DFT results

According to DFT-HSE06, orthorhombic SrHo$_2$O$_4$ in Pnma (remark: 4f levels left out) has a theoretical band gap of 5.28 eV.
At the DFT-r2SCAN level, tetragonal Y$_2$Ni$_4$AlGe$_3$ in P$\bar{4}$m2 shows a plasma frequency of 4.44 eV, a rms Fermi velocity of 4.59 ×10⁵ m/s, a resistivity times mean free path of 12.0 ×10⁻¹⁶ Ω m², a lowest plasma frequency of 3.40 eV, a highest plasma frequency of 4.87 eV and a resistivity times mean free path along best axis of 9.90 ×10⁻¹⁶ Ω m².
According to DFT-r2SCAN, KNa3FeH6 in R-3m has a mean electron mass of 0.49 m_e.
At the DFT-r2SCAN level, orthorhombic CsNaNbOF$_5$ in Pbcn shows an electrons per atom (filled shells, Cs 5p) of 6.0, a band centre from the valence band top (filled shells, Cs 5p) of -4.68 eV, an electrons per atom (filled shells, Nb 4d) of 2.3, a band centre from the valence band top (filled shells, Nb 4d) of -2.95 eV, an electrons per atom (filled shells, O 2p) of 4.7 and a band centre from the valence band top (filled shells, O 2p) of -0.39 eV.
At the DFT-r2SCAN level, tetragonal Fe$_5$Zn$_2$Al in I4/mmm shows a field gradient Vzz (Zn) of -3.98 ×10²¹ V/m², a field gradient's asymmetry (Zn) of 0.00, a quadrupole coupling size (Zn) of 11.7 MHz, a highest NQR line (Zn) of 3.52 MHz, a field gradient Vzz (Al) of -0.35 ×10²¹ V/m² and a field gradient's asymmetry (Al) of 0.00.
At the DFT-r2SCAN level, monoclinic Th$_6$AsSe$_2$S$_3$ in C2/m shows a mean Bader basin volume (Th) of 23.6 Å³, a mean Bader basin volume (As) of 29.4 Å³, a mean Bader basin volume (Se) of 28.1 Å³ and a mean Bader basin volume (S) of 24.2 Å³.
At the DFT-r2SCAN level, orthorhombic CuGe$_2$P$_3$ in Imm2 shows a mean Bader basin volume (Cu) of 14.2 Å³, a mean Bader basin volume (Ge) of 16.7 Å³ and a mean Bader basin volume (P) of 22.4 Å³.
At the r2SCAN+U level, trigonal SrCaNiF$_6$ in P$\bar{3}$1c shows an energy above hull of 71 meV/atom and a density of 3.62 g/cm³.